IGZO (P2/m), vacancy–Mg defect pair (V_Zn–Mg_Zn), Ga and Zn ordered in rows, charge -1, spin 1/2, about C1 symmetry, nucleus: O with 3 In at 2.09 to 2.10 Å, 3.08 Å from the atom with the most spin | HSE (remark: this charge is never the stable one) | PAW-sphere p spin population of the atom: 0.029 electrons
monoclinic zirconia (P21/c), vacancy–N defect pair (V_O–N_O), charge 0, spin 1/2, on the O site with 4 Zr at a mean 2.21 Å and the O site with 3 Zr at a mean 2.09 Å, about C1 symmetry, nucleus: O with 4 Zr at 2.17 to 2.29 Å, 6.12 Å from the atom with the most spin | HSE | PAW-sphere p spin population of the atom: 0.004 electrons
monoclinic hafnium oxide, O vacancy (V_O), charge -1, spin 1/2, on the O site with 4 Hf at a mean 2.20 Å, about C1 symmetry, nucleus: O with 3 Hf at 2.04 to 2.12 Å, 5.14 Å from the atom with the most spin | HSE | PAW-sphere p spin population of the atom: 0.002 electrons
α-quartz silica (P3221), C–C defect pair (C_Si–C_Si), charge +1, spin 1/2, about C1 symmetry, nucleus: O with 2 Si at 1.61 Å, 2.61 Å from the atom with the most spin | HSE | PAW-sphere p spin population of the atom: 0.031 electrons
sapphire (alumina), H–Mg defect pair (H_i–Mg_Al), charge +2, spin 1, about C1 symmetry, nucleus: O with 4 Al at 1.87 to 2.02 Å, 2.48 Å from the atom with the most spin | HSE | PAW-sphere p spin population of the atom: 0.115 electrons
cubic boron nitride, nitrogen–boron divacancy (V_N–V_B), charge +2, spin 1, about C3v symmetry, nucleus: N with 4 B at 1.56 to 1.58 Å, 2.47 Å from the atom with the most spin, mean of 3 alike | HSE | PAW-sphere p spin population of the atom: 0.024 electrons
β-Si3N4 (P63/m), Mg on Si's site next to interstitial H, charge 0, spin 1/2, about Cs symmetry, nucleus: N with 3 Si at 1.74 to 1.77 Å, 2.83 Å from the atom with the most spin, mean of 2 alike | HSE | PAW-sphere p spin population of the atom: 0.066 electrons
rock-salt magnesium oxide, C-for-O substitution (C_O), charge +3, spin 1/2, about Cs symmetry, nucleus: O with 6 Mg at 2.07 to 2.15 Å, 2.48 Å from the atom with the most spin | HSE (remark: this charge is never the stable one) | PAW-sphere p spin population of the atom: 0.045 electrons
wurtzite GaN (P63mc), Ni on Ga's site, charge -1, spin 1, about C1 symmetry, nucleus: N with 3 Ga at 1.90 to 1.92 Å and 1 Ni at 2.01 Å, 2.01 Å from the atom with the most spin, the higher in isotropic coupling's size of 2 such | HSE | PAW-sphere p spin population of the atom: 0.039 electrons
Si2N2O (Cmc21), Cu on Si's site, charge 0, spin 3/2, about C1 symmetry, nucleus: N with 2 Si at 1.75 to 1.77 Å and 1 Cu at 1.89 Å, 1.89 Å from the atom with the most spin | HSE | PAW-sphere p spin population of the atom: 0.593 electrons
hexagonal La2O3 (P-3m1), vacancy of La, charge -2, spin 1/2, about Cs symmetry, nucleus: O with 1 O at 2.41 Å and 6 La at 2.73 to 2.87 Å, with the most spin | HSE (remark: this charge is never the stable one; the state is in doubt) | PAW-sphere p spin population of the atom: 0.561 electrons
HZO (Pc), Al-for-Zr substitution (Al_Zr), polar orthorhombic phase, Hf and Zr in alternate (001) planes, charge 0, spin 1/2, about C1 symmetry, nucleus: O with 1 Al at 1.97 Å, 1 Hf at 2.35 Å and 1 Zr at 2.47 Å, with the most spin | HSE (remark: a lower, rearranged state exists) | PAW-sphere p spin population of the atom: 0.670 electrons